## antipolar orthorhombic (Pbca) Hf0.5Zr0.5O2 with Y on 6.25% of the cation sites, Ge on 3.12% of the cation sites and compensating vacancies on 1.56% of the O sites, stress-free, one quasi-random Zr15Hf14Y2GeO63 cell
HSE06 on r2SCAN+rVV10 geometries results
remark: not checked against measurements
energy relative to the polar Pca21 phase: -1.5 meV per formula unit

## the gas-phase ligand exchange TiCpCl3 + BH3 → TiHCpCl2 + BH2Cl
CCSD(T)//ωB97X-D3(BJ) results
remark: not checked against measurements
reaction enthalpy at 298 K: 53.7 kJ/mol

## gaseous [(CuBr)2]⁻, doublet, rearranged, anion of: copper monobromide dimer
ωB97X-D3(BJ) results
lowest Hirshfeld spin population on one Br atom: 0.01
highest Hirshfeld spin population on one Br atom: 0.09

## HNMe2 adsorbed on hydroxylated wurtzite ZnO(10-10), with 3.0 terminal OH, 3.0 bridging OH and 3.0 H2O per nm², intact molecule, surface coverage 0.75 nm^-2
RPBE-D3//r2SCAN+rVV10 results
remark: not checked against measurements
adsorption energy (negative if bound): -0.70 eV

## In-Zn-O in the amorphous phase (In:Zn at. ratio 1:1), Zn atom (bonded to 4 O; 3.46 Å from the defect) at an O vacancy (charge +2; the missing O was bonded to 2 In and 1 Zn; nearest metals In at 2.0 Å, In at 2.1 Å, Zn at 2.8 Å, Zn at 3.3 Å and Zn at 3.5 Å)
LAK on r2SCAN geometries results
remark: such values missed their lab check; a learned potential made the glass
quadrupole coupling C_Q of ⁶⁷Zn: 28.4 MHz

## hydroxyl-terminated monoclinic-phase ZrO₂(1̄11) carrying 4.5 bridging OH groups per nm², after 1.5 OH groups per nm² were each replaced by one Br, surface unit cell of 1.33 nm²
r2SCAN+rVV10 results
highest occupied level of the slab's upper half (relative to vacuum): -6.86 eV
lowest unoccupied level of the slab's upper half (relative to vacuum): -2.87 eV

## monoclinic gallium oxide, Ga vacancy, q = -3 defects at 1x10^20 cm^-3 on fourfold (tetrahedral) Ga sites, ignoring scattering from mobile carriers
HSE06 (partly with r2SCAN force constants) + T-matrix and Boltzmann transport results
remark: the same calculation in r2SCAN missed its lab check on dopants that give free carriers; the defect's scattering is probably a little low; the change in the bonds probably reaches beyond the atoms calculated; the longest shear waves are probably too slow; a lower structure may have been missed; this charge state may not be the stable one
mean phonon-defect scattering rate (1 THz): 1.8 ns⁻¹

## BuNH2 adsorbed on amorphous HfO2 with 6.7 OH per nm², intact molecule, surface coverage 0.84 nm^-2
r2SCAN+rVV10 results
remark: not checked against measurements; one small patch, and a learned potential made the glass
adsorption energy (negative if bound): -1.51 eV

## orthorhombic hafnium monosilicide (space group Pnma), hafnium-on-silicon-site plus silicon monovacancy pair
RPBE results
remark: not checked against measurements
binding energy (positive if they attract) (Si vacancy and Hf on Si's site): 1.23 eV

## O vacancy with added H near the interface of SiO2 on the polar faces of GaN, interface 1 between GaN (Ga face, (0001)) and amorphous SiO₂, 0.7 Å into the SiO₂
DFT-r2SCAN results
remark: one site in one model; not checked against measurements
binding energy (positive if bound) relative to a free H atom (charge +1 before and after): 3.72 eV
binding energy (positive if bound) relative to a free H atom (charge 0 before and after): 2.57 eV
binding energy (positive if bound) relative to a free H atom (Fermi level at mid-gap of GaN): 3.52 eV

## (benzene)(1,3-cyclohexadiene)ruthenium adsorbed on β-Si3N4(0001) with 6.0 F and 6.0 NH per nm², intact molecule, surface coverage 0.67 nm^-2
r2SCAN+rVV10 results
deformation energy of the surface: 0.02 eV
deformation energy of the adsorbate: 0.01 eV
interaction energy of the deformed adsorbate and surface: -0.72 eV
nonlocal dispersion term of the adsorption energy: -0.51 eV

## nitrogen substituting for oxygen in amorphous indium gallium zinc oxide (In:Ga:Zn = 2:2:1), O site, d(Ga–O) = 1.82, 1.86 Å and d(Zn–O) = 1.95 Å in the defect-free cell
DFT-HSE06 results
remark: a learned potential made the glass; not checked against measurements, and a related check on crystals missed; a single hole may be bound too weakly; one site in one model
effective correlation energy U: 0.84 eV

## clean (0001) surface of ruthenium, bis(ethylcyclopentadienyl)ruthenium adsorbed on a full inhibitor layer of acetylacetone (enol) (bound by Hacac → C5H7O2* + ½ H2; 2.5 per nm²), 1.57 nm² surface unit cell
r2SCAN+rVV10 results
remark: not checked against measurements
molecular adsorption energy (negative if bound): -0.95 eV

## the reaction CH2OH* → CH2* + OH* on Hf/N-terminated HfN(100)
r2SCAN+rVV10//rev-vdW-DF2 results
remark: not checked against measurements; the program warned about an electronic state
reaction energy (each species adsorbed separately): -1.42 eV

## gaseous SiH3(iPr), name: isopropylsilane
binary-encounter-Bethe (BEB) theory on Hartree-Fock orbitals with an ωB97M-V threshold results
remark: not checked against measurements
electron-impact ionization rate coefficient (Maxwellian electrons, kT = 2 eV): 2e-16 m³/s
electron-impact ionization rate coefficient (Maxwellian electrons, kT = 3 eV): 1.9e-15 m³/s
electron-impact ionization rate coefficient (Maxwellian electrons, kT = 5 eV): 1.5e-14 m³/s
electron-impact ionization rate coefficient (Maxwellian electrons, kT = 10 eV): 8.3e-14 m³/s

## ferroelectric o-phase (Pca21) Hf₀.₅Zr₀.₅O₂ (001) layer between two grounded W (110) contacts, 8 cation planes thick, ordered alloy, bcc W strained to fit the film, abrupt single-domain model, polarization counted from cubic fluorite, with 1 O added for each outermost cation at its top interface, polarized away from the top interface
HSE06 band edges on the r2SCAN+rVV10 line-up results
remark: this method missed its lab check
electron barrier (interface that the polarization points away from): 2.55 eV
electron barrier (interface that the polarization points toward): 2.34 eV
hole barrier (interface that the polarization points away from): 3.22 eV
hole barrier (interface that the polarization points toward): 3.43 eV

## gas-phase dissociative ionization e⁻ + AlCl2(NEt2) → AlCl2 + NEt2⁺ (rearranged) + 2 e⁻
ωB97M-V//ωB97X-D3(BJ) results
remark: not checked against measurements
thermochemical threshold energy at 0 K: 9.10 eV

## amorphous oxide with a metal composition of In:Ga:Zn = 1:2:1, O atom (bonded to 3 Ga; 3.39 Å from the defect) at interstitial H (charge +1; as a hydroxyl; nearest metals Zn at 2.4 Å, Zn at 2.5 Å, Zn at 2.7 Å, Ga at 3.1 Å and Ga at 3.1 Å)
DFT-r2SCAN results
remark: such values missed their lab check; a learned potential made the glass
quadrupole coupling C_Q of ¹⁷O: 5.49 MHz
field-gradient asymmetry η: 0.23

## amorphous In-Zn oxide (In:Zn = 1:2), O atom (bonded to 2 In and 2 Zn; 2.74 Å from the defect) at an O vacancy holding one H (charge +1; as H on metal; the missing O was bonded to 3 In and 1 Zn; nearest metals Zn at 2.1 Å, In at 2.1 Å, In at 2.6 Å, In at 3.1 Å and In at 3.2 Å)
HSE06 on r2SCAN geometries results
remark: such values missed their lab check; a learned potential made the glass
quadrupole coupling C_Q of ¹⁷O: 2.58 MHz

## molecularly adsorbed cyclohexa-1,3-diene on rhodium (211), chd: 1,3-cyclohexadiene
optB88-vdW//rev-vdW-DF2 results
remark: the same calculation in rev-vdW-DF2 missed its lab check on binding energies
harmonic free energy of adsorption at 10 Pa (200 °C): -1.54 eV
harmonic free energy of adsorption at 10 Pa (300 °C): -1.26 eV
harmonic free energy of adsorption at 10 Pa (400 °C): -0.99 eV

## CF₃CF⁺ + H + 2e⁻ channel in electron ionization of gaseous CF₃CHF, parent molecule: 1,2,2,2-tetrafluoroethyl radical
r2SCAN-D4//ωB97X-D3(BJ) results
remark: not checked against measurements
thermochemical threshold energy at 0 K: 14.41 eV

## gaseous NF2Br, name: bromodifluoroamine
binary-encounter-Bethe (BEB) theory on Hartree-Fock orbitals with an ωB97M-V threshold results
remark: not checked against measurements
peak total electron-impact ionization cross section: 6.86 Å²
electron energy at the peak of the ionization cross section: 92 eV

## aqueous conversion of [WO2(HPO4)(OH)2(H2O)]²⁻ (distorted octahedral, singlet, ligand bound by 1 phosphoryl O, protonated at phosphoryl O) to [WO3(H2PO4)(OH)]²⁻ (trigonal bipyramidal, singlet, ligand bound by 1 phosphoryl O, protonated at phosphoryl O ×2), balanced by liquid water; ligand, in any protonation state: phosphate
PBE0-D3(BJ)/SMD//B3LYP-D4 with no outer waters results
remark: not checked against measurements
standard Gibbs energy change at 25 °C: -7.1 kJ/mol

## amorphous InGa₃Zn₂O₈ capped with amorphous HfO₂, Zn atom (bonded to 4 O at 1.89 to 2.12 Å; 6.2 Å into the amorphous InGa3Zn2O8 from the interface) in a stack
DFT-HSE06 results
remark: one small model of the interface
intrinsic-atomic-orbital (IAO) charge of Zn (ground state): 1.54 e

## isolated neutral Sn–Re atom pair, lowest electronic state found, unrestricted calculation
scalar-relativistic r2SCAN results
net number of unpaired spins (1 Å apart): 1
net number of unpaired spins (1.1 Å apart): 1
net number of unpaired spins (1.2 Å apart): 1
net number of unpaired spins (1.3 Å apart): 1
net number of unpaired spins (1.4 Å apart): 1
net number of unpaired spins (1.6 Å apart): 3

## unsupported ultrathin film of rutile-phase SnO₂ (P42/mnm) consisting of 5 cation planes parallel to (101), no adsorbates
r2SCAN+rVV10 results
remark: the same calculation in HSE06 missed its lab check; the k-mesh can miss a band edge
ionisation energy (from the bulk band edge, mean of both faces): 7.80 eV

## surface reaction CuH(ads) → Cu(ads) + H(ads) on Cu(111)
r2SCAN+rVV10//rev-vdW-DF2 results
remark: the same calculation in rev-vdW-DF2 missed its lab check
activation barrier from the adsorbed reactant: 0.04 eV

## an isolated pair of neutral Sc and Xe atoms, lowest electronic state found
scalar-relativistic r2SCAN results
highest occupied orbital energy (0.25 Å apart): -4.26 eV
highest occupied orbital energy (0.3 Å apart): -5.65 eV
highest occupied orbital energy (0.35 Å apart): -4.93 eV
highest occupied orbital energy (0.4 Å apart): -4.85 eV
highest occupied orbital energy (0.45 Å apart): -4.86 eV
highest occupied orbital energy (0.5 Å apart): -4.20 eV

## clean α-Al₂O₃(0001), etch step *OH + *OH → *O + H2O(g) (H2O forming from OH and a neighbouring OH; once the site has reacted with 2 HF), surface unit cell of 1.37 nm²
HSE06-D3(BJ)//r2SCAN+rVV10 results
remark: not checked against measurements; a better way to the gas may need less
desorption energy of the gaseous product: 1.34 eV

## CN + H⁺ dissociation channel of isolated HCN⁺, parent molecule: hydrogen cyanide
ωB97M-V//ωB97X-D3(BJ) results
remark: not checked against measurements
dissociation energy at 0 K: 5.72 eV

## gaseous Hf(OMe)4(PH3)
PBE0-D3(BJ) results
shortest Hf-O distance (centre to ligand): 1.914 Å
longest Hf-O distance (centre to ligand): 1.947 Å
Hf-P distance (centre to ligand): 3.092 Å
intrinsic atomic orbital charge on the central Hf: 1.52 e
Bader charge on the central Hf: 2.68 e

## rock-salt MgO with 2 Be for Mg in 16 formula units, one quasi-random cell, (111) film clamped to the lattice of VN, space group P1, pseudocubic axes a ≤ b ≤ c
DFT (LDA) results
remark: not checked against measurements
lattice constant a: 4.083 Å
lattice constant b: 4.085 Å
lattice constant c: 4.085 Å
volume per formula unit: 17.03 Å³
largest deviation of a cell angle from 90°: 1.1 degrees